Simulation summary

We ran r²SCAN+D3(BJ)-ATM on trigonal BaTlO<sub>6</sub>I (space group P312) and found that its lowest optical-branch frequency at the BZ center (negative for an imaginary mode) is 57.52 cm⁻¹, its average high-frequency dielectric constant is 3.527 and its n<sub>∞</sub> (orientational average) is 1.878. When VRh (space group Cmmm) is calculated with DFT-LDA, the formation energy from the elements is -0.4 eV/atom. We ran HSE06 hybrid DFT on orthorhombic In<sub>2</sub>BiSbS<sub>6</sub> (space group Pmn2<sub>1</sub>) and found that its length of lattice vector a is 3.888 Å, its cell length b is 9.378 Å, its c is 13.64 Å, its ρ is 5.027 g/cc, its mean NN distance is 2.550 Å and its min. S–1NN distance is 2.461 Å. We ran DFT (PBEsol) on CaPdF6 (space group Fm-3m) and found that its lowest optical-branch frequency at the BZ center (negative for an imaginary mode) is -49.84 cm⁻¹, its average high-frequency dielectric constant is 2.357, its n<sub>∞</sub> (orientational average) is 1.535 and its optical birefringence (extraordinary minus ordinary) is 0.000.